Calculated properties

With r²SCAN, we obtain for an O atom (neighbours Ga at 1.77 Å (which has 4 O), Zn at 1.89 Å (3 O), Zn at 1.97 Å (4 O); 2.94 Å from the defect) at an O vacancy (charge +2; the missing O was bonded to 3 Ga; nearest metals Ga at 2.3 Å, Ga at 2.3 Å, Ga at 2.9 Å, Zn at 3.0 Å and Ga at 3.0 Å) in a-InGaZnO (In:Ga:Zn = 1:4:1) (remark: not checked against measurements; a learned potential made the glass; includes a lasting rearrangement of the glass; without the cell's charged background, about 0.2 eV higher per unit of positive charge; with the core hole its sign may differ) an O 1s binding energy shift in the initial-state approximation, relative to the O mean in the pristine film of 0.21 eV and an initial-state O 1s core-level binding energy shift relative to the same atom in the defect-free structure of 0.61 eV.

Calculations on the gas-phase dissociative ionization e⁻ + GaCl2(OiPr) → GaCl(OiPr) + Cl⁺ + 2 e⁻ with CCSD(T)//ωB97X-D3(BJ) (remark: not checked against measurements) yield an E_th (thermochemical, 0 K) of 17.17 eV.

Calculations on the band of the symmetric C-H stretch of CH3 bonded to Al (one mode per cell) at the reacting site before the step AlMe2* → AlMe* + Me* (earlier: AlMe3 monomer dissociates at its bond to Me) on bare (0001)-oriented Ru (1.0 nm² cell) with r2SCAN+rVV10 (remark: such values missed their lab check in r2SCAN+rVV10; one Me had left the Al atom beforehand, which the equation doesn't show; other bonds also changed, which the equation doesn't show) yield a vibrational frequency in the harmonic approximation of 3003 cm⁻¹, a fundamental frequency in the Morse oscillator model of 2875 cm⁻¹ and a harmonic wavenumber with deuterium substituted for hydrogen of 2154 cm⁻¹.

Calculations on the reaction [Sc(C3H3O4)(H2O)5]²⁺ ⇌ [Sc(C3H2O4)(H2O)4]⁺ + H2O + H⁺ in aqueous solution (ligand, in any protonation state: malonate) with r2SCAN-D4/SMD//B3LYP-D4 with no outer waters and a literature proton hydration energy (remark: the same calculation in ωB97M-V/SMD missed its lab check; the method's mean absolute error on like measurements is 4.0 log units) yield a pK_a at 25 °C of -2.1.